Simulation summary

Formula	Case	Theory	Remark	E_TS − E(separately adsorbed products) [eV]
reaction Ir(MeCp)(cod)* → Ir(cyclo[CCH2CH2CHCHCH2CH2CH])(MeCp)* + H* on Ir(111) precovered with 3.7 N per nm²	1.61 nm² cell, cod: 1,5-cyclooctadiene	r2SCAN+rVV10//rev-vdW-DF2	the same calculation in rev-vdW-DF2 missed its lab check on clean surfaces' barriers; an adsorbate's ring lies on the surface, and has nearly left its metal	2.81